Formula; System; Method; Remark; Quadrupole coupling C_Q of ⁶⁷Zn [MHz]
amorphous form of InGaZnO₄; "Zn atom (bonded to 4 O; 3.67 Å from the defect) at an O vacancy (charge +2; the missing O was bonded to 1 Ga and 2 Zn; nearest metals Zn at 2.3 Å, Zn at 3.0 Å, Ga at 3.4 Å, Zn at 3.5 Å and Ga at 3.6 Å)"; HSE06 on r²SCAN geometries; "such values missed their lab check; a learned potential made the glass; includes a lasting rearrangement of the glass; the sign means little, as η is near 1"; 42.4